Computed values

According to rev-vdW-DF2, the reaction MoO2F2(g) + 3 SiH4(g) → Mo(s) + SiF2(g) + 2 SiH3OH(g) + 2 H2(g) (remark: this method missed its lab check, putting depositions too far uphill) has an electronic energy change of the reaction, ΔE of -1.94 eV, a Gibbs free energy of reaction at 200 °C and 1 bar partial pressure of each gas of -2.54 eV, a Gibbs free energy of reaction at 300 °C and 1 bar partial pressure of each gas of -2.69 eV and a Gibbs free energy of reaction at 400 °C and 1 bar partial pressure of each gas of -2.85 eV.

According to r²SCAN+rVV10//rev-vdW-DF2, the reaction Ru(cymene)(tmm)(g) + 19 O2(g) → Ru(s) + 14 CO2(g) + 10 H2O(g) (cymene: p-cymene, tmm: trimethylenemethane) (remark: this method missed its lab check, putting depositions too far uphill) has an electronic energy change of the reaction, ΔE of -77.92 eV, a Gibbs free energy of reaction at 200 °C and 1 bar partial pressure of each gas of -79.87 eV, a Gibbs free energy of reaction at 300 °C and 1 bar partial pressure of each gas of -80.36 eV and a Gibbs free energy of reaction at 400 °C and 1 bar partial pressure of each gas of -80.87 eV.

According to RPBE//rev-vdW-DF2, the reaction 6 Pt(CH3)2(cod)(g) + 5 SiHCl3(g) → Pt6Si5(s) + 6 CH2CHCCH(g) + 12 C2H2(g) + 7 H2(g) + 12 CH3(g) + 15 HCl(g) (cod: 1,5-cyclooctadiene) (remark: this method missed its lab check, putting depositions too far uphill) has an electronic energy change of the reaction, ΔE of 61.54 eV, a Gibbs free energy of reaction at 200 °C and 1 bar partial pressure of each gas of 24.27 eV, a Gibbs free energy of reaction at 300 °C and 1 bar partial pressure of each gas of 17.70 eV and a Gibbs free energy of reaction at 400 °C and 1 bar partial pressure of each gas of 11.10 eV.

According to optB88-vdW//rev-vdW-DF2, the reaction Ir(EtCp)(cod)(g) + 27/8 HCHO(g) → Ir(s) + 21/8 cyclo[C(CHCH3)CHCHCHCH](g) + 27/8 H2O(g) (cod: 1,5-cyclooctadiene) (remark: this method missed its lab check, putting depositions too far uphill) has an electronic energy change of the reaction, ΔE of -1.45 eV, a Gibbs free energy of reaction at 200 °C and 1 bar partial pressure of each gas of -2.97 eV, a Gibbs free energy of reaction at 300 °C and 1 bar partial pressure of each gas of -3.29 eV and a Gibbs free energy of reaction at 400 °C and 1 bar partial pressure of each gas of -3.61 eV.

At the rev-vdW-DF2 level, the reaction 9 Mo(s) + SiH(CH3)3(g) → Mo3Si(s) + 3 Mo2C(s) + 5 H2(g) (remark: not checked against measurements) shows an electronic energy change of the reaction, ΔE of -0.71 eV, a Gibbs free energy of reaction at 200 °C and 1 bar partial pressure of each gas of -3.59 eV, a Gibbs free energy of reaction at 300 °C and 1 bar partial pressure of each gas of -4.00 eV and a Gibbs free energy of reaction at 400 °C and 1 bar partial pressure of each gas of -4.42 eV.

At the optB88-vdW//rev-vdW-DF2 level, the reaction TiBr4(g) + 3/2 Si2H6(g) → TiSi(s) + 2 SiBr2(g) + 9/2 H2(g) (remark: this method missed its lab check, putting depositions too far uphill) shows an electronic energy change of the reaction, ΔE of 2.83 eV, a Gibbs free energy of reaction at 200 °C and 1 bar partial pressure of each gas of 0.35 eV, a Gibbs free energy of reaction at 300 °C and 1 bar partial pressure of each gas of -0.11 eV and a Gibbs free energy of reaction at 400 °C and 1 bar partial pressure of each gas of -0.58 eV.

At the rev-vdW-DF2 level, the reaction Ni(tmeda)Cl2(g) + Si3H8(g) → NiSi2(s) + tmeda(g) + SiCl2(g) + 4 H2(g) (tmeda: tetramethylethylenediamine) (remark: this method missed its lab check, putting depositions too far uphill) shows an electronic energy change of the reaction, ΔE of -1.15 eV, a Gibbs free energy of reaction at 200 °C and 1 bar partial pressure of each gas of -3.75 eV, a Gibbs free energy of reaction at 300 °C and 1 bar partial pressure of each gas of -4.23 eV and a Gibbs free energy of reaction at 400 °C and 1 bar partial pressure of each gas of -4.71 eV.

At the rev-vdW-DF2 level, the reaction MoO2Br2(g) + 5 SiH2I2(g) → MoSi2(s) + SiBr2(g) + 2 SiO(g) + 5 H2(g) + 10 I(g) (remark: this method missed its lab check, putting depositions too far uphill) shows an electronic energy change of the reaction, ΔE of 19.16 eV, a Gibbs free energy of reaction at 200 °C and 1 bar partial pressure of each gas of 12.87 eV, a Gibbs free energy of reaction at 300 °C and 1 bar partial pressure of each gas of 11.61 eV and a Gibbs free energy of reaction at 400 °C and 1 bar partial pressure of each gas of 10.34 eV.